Simulation summary

Within r2SCAN+rVV10, the reaction C8H18O3P* + H2O → OctPO3H2 + OH* at a full inhibitor layer of octylphosphonic acid (bound by OctPO3H2 → PC8H18O3* + ½ H2; 5.4 per nm²) on bare W(110) (1.48 nm² cell) is found to have a QTAIM charge of the reacting H atom at the transition state of 0.66 e.

Within r2SCAN+rVV10, the reaction [C4H9O3P]H* + MoO2Cl2 → [C4H9O3P]MoOCl2(OH)* at a full inhibitor layer of butylphosphonic acid (bound by BuPO3H2 → PC4H10O3* + ½ H2; 5.4 per nm²) on bare Co(0001) (1.47 nm² cell) (remark: an unconfirmed saddle) is found to have a QTAIM charge of the reacting H atom at the transition state of 0.63 e and a QTAIM charge of the reacting Mo atom at the transition state of 2.27 e.

The reaction O-H* + Mo(NtBu)2(NMe2)2 → O-Mo(NtBu)(NHtBu)(NMe2)2* (Mo(NtBu)2(NMe2)2 = bis(tert-butylimido)bis(dimethylamido)molybdenum) on amorphous-like RuO2 layer on Ru(0001) with 3.8 surface OH per nm² (modelling Ru's native oxide) (1.57 nm² cell) was studied in r2SCAN+rVV10 (remark: a structure isn't fully relaxed; its electronic state is in doubt; one patch of a glass that a learned potential made), where its QTAIM charge of the reacting H atom at the transition state equals 0.55 e, its QTAIM charge of the reacting Mo atom at the transition state equals 2.34 e and its QTAIM charge of the reacting N atom at the transition state equals -1.16 e.

The reaction N-H* + Hf(NMe2)4 → N-Hf(NMe2)3* + HNMe2 (Hf(NMe2)4 = tetrakis(dimethylamido)hafnium) at a full inhibitor layer of (dimethylamino)trimethylsilane (bound by SiMe3(NMe2) + H* → SiC3H9* + C2H7N; 2.5 per nm²) on a-Si2N2O surface with 1.7 NH2 nm⁻², 3.4 OH nm⁻² and 3.4 NH nm⁻² (1.18 nm² cell) was studied in r2SCAN+rVV10 (remark: one patch of a glass that a learned potential made; the slab has a lower form), where its QTAIM charge of the reacting H atom at the transition state equals 0.48 e and its QTAIM charge of the reacting Hf atom at the transition state equals 2.43 e.

The reaction O-H* + GaMe3 → O-GaMe2* + CH4 (GaMe3 = trimethylgallium) at a full inhibitor layer of aniline (bound by aniline + OH* → C6H6N* + H2O; 4.2 per nm²) on a-HfO2 with an OH site density of 6.7 sites/nm² (1.19 nm² cell) was studied in r2SCAN+rVV10 (remark: one patch of a glass that a learned potential made), where its QTAIM charge of the reacting H atom at the transition state equals 0.43 e, its QTAIM charge of the reacting Ga atom at the transition state equals 1.44 e and its QTAIM charge of the reacting C atom at the transition state equals -0.48 e.

The reaction C7H18NO3Si* + H* → C7H19NO3Si at a full inhibitor layer of (3-aminopropyl)triethoxysilane (bound by APTES + H* → SiC7H18NO2* + C2H6O; 0.9 per nm²) on a-Al2O3 with an OH site density of 7.2 sites/nm² (1.11 nm² cell) was studied in r2SCAN+rVV10 (remark: one patch of a glass that a learned potential made; the slab has a lower form), where its QTAIM charge of the reacting H atom at the transition state equals 0.64 e and its QTAIM charge of the reacting N atom at the transition state equals -1.19 e.

Within r2SCAN+rVV10, the reaction C2H5O* + H2O → EtOH + OH* at a full inhibitor layer of ethanol (bound by EtOH + OH* → C2H5O* + H2O; 5.6 per nm²) on Cu2O(100) slab with 5.6 bridge-bonded OH per nm² (native Cu oxide model) (1.43 nm² cell) is found to have a QTAIM charge of the reacting H atom at the transition state of 0.64 e.

The reaction C2H5* → C2H4 + H* at a full inhibitor layer of iodoethane (bound by EtI → C2H5* + I*; 2.6 per nm²) on bare molybdenum(110) (1.54 nm² cell) was studied in r2SCAN+rVV10, where its QTAIM charge of the reacting H atom at the transition state equals -0.22 e.